Simulation summary

## Pt₂ZrSe₂S₄, sheet
r2SCAN results
electron affinity (EA): 4.79 eV

## In3Ga2P3As2 (Imm2)
SevenNet-0 (machine-learned potential) results
frequency of the lowest Γ-point optical mode (negative values denote imaginary frequencies): 46.03 cm-1

## Cu3Au-type CdPt₃
r2SCAN results
DOS within ~0.4 eV of EF: 0.778 states/eV per atom

## ordered Ga₁.₅Al₀.₅S₃ (Cm)
optB86b-vdW results
calculated energy band gap: 1.10 eV

## Sc₃Li₂NaN₃Cl₃(010) surface (Cm), 10.0 Å film
HSEsol results
calculated energy band gap: 3.46 eV

## GeSi₁₄C (P3m1), V_Si× (site 3 of 14), 48-atom cell, from the pure elements
LDA results
remark: doubtful: it includes the strain energy of another functional's geometry
E_f: 3.04 eV

## Al₂S₃(10-10) surface (R-3c), 5.2 Å film
LDA results
ionization potential (IP): 6.49 eV

## W(111) surface, 6.4 Å film
PBEsol results
surface formation energy: 4.05 J m-2
expt.: W (Im-3m): mean surface energy 2.9 J/m² (crystal-vapor)

## RuHfSr₂O₆ (I4/m), F_O (6-fold site), 16.7% F
PBE results
cell spin magnetic moment: 0.998 μ_B
largest atomic spin magnetic moment: 0.739 μ_B

## InGa2Al2AsSb4 (C2)
r2SCAN results
mean Ga–neighbor distance (4 nearest neighbors): 2.623 Å
mean In–neighbor distance (4 nearest neighbors): 2.794 Å

## CoPt₂Fe (P4/mmm), Ga_Fe, 1 in 8
PBEsol results
substitution energy E_sub: -0.79 eV

## BiSb₃Te₆ (Cm), sheet, 1 layer
PBE+D3(BJ) results
ionization potential (IP): 5.02 eV